Yb2(C3H2O6)3·6H2O (R32) by r2SCAN+rVV10 => elastic constant C11 75.3 GPa, elastic constant C12 36.5 GPa, elastic constant C13 32.3 GPa, elastic constant C33 48.4 GPa, elastic constant C44 31.0 GPa, elastic constant C14 -11.9 GPa
AlMn3C2 (P63/mmc, no. 194) by r²SCAN => elastic constant C11 371 GPa, elastic constant C12 102 GPa, elastic constant C13 87.5 GPa, elastic constant C33 315 GPa, elastic constant C44 99.9 GPa
In3Mg2Ca (P63/mmc, no. 194) by r²SCAN => elastic constant C11 59.5 GPa, elastic constant C12 47.5 GPa, elastic constant C13 19.6 GPa, elastic constant C33 70.0 GPa, elastic constant C44 11.1 GPa
TaHf2Ca3N6 (C2/m, no. 12) by r²SCAN => elastic constant C46 10.2 GPa
Ba2GeSe4 (P21/m, no. 11) by r2SCAN+rVV10 => elastic constant C46 -2.7 GPa
FeTi3As2 (P-4m2, no. 115) by r²SCAN => elastic constant C11 193 GPa, elastic constant C12 155 GPa, elastic constant C13 82.3 GPa, elastic constant C33 276 GPa, elastic constant C44 57.6 GPa, elastic constant C66 127 GPa
SnRu3Sc2 (P-3m1, no. 164) by r²SCAN => elastic constant C11 270 GPa, elastic constant C12 120 GPa, elastic constant C13 121 GPa, elastic constant C33 291 GPa, elastic constant C44 81.2 GPa, elastic constant C14 4.9 GPa
C14H13CoNO7 (P-1, no. 2) by r2SCAN+rVV10 => elastic constant C24 4.4 GPa, elastic constant C25 2.5 GPa, elastic constant C26 5.2 GPa, elastic constant C34 -6.7 GPa, elastic constant C35 3.0 GPa, elastic constant C36 0.2 GPa
GaRhGe2 (Cmcm, no. 63) by r²SCAN => elastic constant C11 174 GPa, elastic constant C12 93.5 GPa, elastic constant C13 95.2 GPa, elastic constant C22 254 GPa, elastic constant C23 59.3 GPa, elastic constant C33 181 GPa
Al4NiGd (Cmcm, no. 63) by r²SCAN => elastic constant C11 191 GPa, elastic constant C12 43.0 GPa, elastic constant C13 74.3 GPa, elastic constant C22 193 GPa, elastic constant C23 53.1 GPa, elastic constant C33 153 GPa
Ti4Sr2O9F2 (C2/m, no. 12) by r²SCAN => elastic constant C44 87.0 GPa, elastic constant C55 47.2 GPa, elastic constant C66 64.3 GPa, elastic constant C15 21.4 GPa, elastic constant C25 11.7 GPa, elastic constant C35 4.5 GPa
Ru2NbP12 (C2/c, no. 15) by r²SCAN => elastic constant C46 15.8 GPa
CaGeTe2 (Pm, no. 6) by r2SCAN+rVV10 => elastic constant C11 61.5 GPa, elastic constant C12 34.0 GPa, elastic constant C13 6.9 GPa, elastic constant C22 77.7 GPa, elastic constant C23 7.7 GPa, elastic constant C33 84.5 GPa
ZnRuMg2 (Imm2, no. 44) by r²SCAN => elastic constant C11 136 GPa, elastic constant C12 89.8 GPa, elastic constant C13 84.6 GPa, elastic constant C22 134 GPa, elastic constant C23 34.4 GPa, elastic constant C33 141 GPa
Al9La5 (R-3m, no. 166) by r²SCAN => elastic constant C11 123 GPa, elastic constant C12 33.7 GPa, elastic constant C13 41.1 GPa, elastic constant C33 106 GPa, elastic constant C44 41.6 GPa, elastic constant C14 -1.0 GPa
Fe2ZrYGe2C (Cm, no. 8) by r²SCAN => elastic constant C11 260 GPa, elastic constant C12 81.7 GPa, elastic constant C13 59.8 GPa, elastic constant C22 225 GPa, elastic constant C23 107 GPa, elastic constant C33 197 GPa
Al2MgCl8 (C2/c, no. 15) by r2SCAN+rVV10 => elastic constant C44 8.1 GPa, elastic constant C55 11.7 GPa, elastic constant C66 7.4 GPa, elastic constant C15 -7.9 GPa, elastic constant C25 -0.7 GPa, elastic constant C35 -5.1 GPa
Ba3Al2(HPO3)6 (R-3) by r²SCAN => elastic constant C15 4.2 GPa
C10H18N2O6Zn2 (P21/c, no. 14) by r2SCAN+rVV10 => elastic constant C11 67.4 GPa, elastic constant C12 19.6 GPa, elastic constant C13 20.4 GPa, elastic constant C22 49.6 GPa, elastic constant C23 13.9 GPa, elastic constant C33 40.6 GPa
Fe4NbY (F-43m, no. 216) by r²SCAN => elastic constant C11 198 GPa, elastic constant C12 78.7 GPa, elastic constant C44 76.9 GPa
OsHo2Ge2 (C2/m, no. 12) by r²SCAN => elastic constant C11 185 GPa, elastic constant C12 77.8 GPa, elastic constant C13 61.5 GPa, elastic constant C22 207 GPa, elastic constant C23 73.7 GPa, elastic constant C33 207 GPa
In3Pd4Ti (P4/mmm, no. 123) by r²SCAN => elastic constant C11 214 GPa, elastic constant C12 84.2 GPa, elastic constant C13 129 GPa, elastic constant C33 156 GPa, elastic constant C44 62.6 GPa, elastic constant C66 20.4 GPa
EuMg2Sb2 (P-3m1) by r2SCAN+rVV10 => elastic constant C11 87.8 GPa, elastic constant C12 27.6 GPa, elastic constant C13 23.1 GPa, elastic constant C33 72.9 GPa, elastic constant C44 34.7 GPa, elastic constant C14 7.1 GPa
HfCu2Te3 (C2/m, no. 12) by r²SCAN => elastic constant C44 25.2 GPa, elastic constant C55 21.1 GPa, elastic constant C66 25.0 GPa, elastic constant C15 13.0 GPa, elastic constant C25 3.6 GPa, elastic constant C35 3.3 GPa
PdAuAl4 (P4/mmm) by r²SCAN => elastic constant C11 177 GPa, elastic constant C12 79.8 GPa, elastic constant C13 97.2 GPa, elastic constant C33 161 GPa, elastic constant C44 49.3 GPa, elastic constant C66 32.2 GPa
CuAgF4 (C2/c, no. 15) by r²SCAN => elastic constant C11 121 GPa, elastic constant C12 45.7 GPa, elastic constant C13 57.5 GPa, elastic constant C22 80.8 GPa, elastic constant C23 44.7 GPa, elastic constant C33 68.5 GPa
ZnAgPS4 (Pna21, no. 33) by r²SCAN => elastic constant C44 20.7 GPa, elastic constant C55 17.5 GPa, elastic constant C66 23.6 GPa
ZnAgSrBa (Amm2, no. 38) by r²SCAN => elastic constant C11 41.9 GPa, elastic constant C12 20.6 GPa, elastic constant C13 19.0 GPa, elastic constant C22 33.5 GPa, elastic constant C23 18.3 GPa, elastic constant C33 23.6 GPa
C4H10N4O6 (P21/c) by r2SCAN+rVV10 => elastic constant C11 45.3 GPa, elastic constant C12 23.4 GPa, elastic constant C13 17.4 GPa, elastic constant C22 67.0 GPa, elastic constant C23 15.9 GPa, elastic constant C33 20.4 GPa
SnY4PTe2 (P2/m, no. 10) by r2SCAN+rVV10 => elastic constant C44 57.6 GPa, elastic constant C55 55.7 GPa, elastic constant C66 45.7 GPa, elastic constant C15 -19.0 GPa, elastic constant C25 19.9 GPa, elastic constant C35 0.7 GPa
AlAg2AsS4 (P1, no. 1) by r²SCAN => elastic constant C24 7.4 GPa, elastic constant C25 1.1 GPa, elastic constant C26 -3.1 GPa, elastic constant C34 11.2 GPa, elastic constant C35 1.0 GPa, elastic constant C36 0.9 GPa
WCaN3 (C2/m, no. 12) by r²SCAN => elastic constant C46 12.3 GPa